Q: What does PBE give for monoclinic InGa₃N₂As₂ (No. 6) (remark: doubtful: it includes the strain energy of another functional's geometry)?
A: The energy relative to the composition-weighted average of In₂NAs and Ga₂NAs in their Pmc21 forms is 39.16 meV per atom.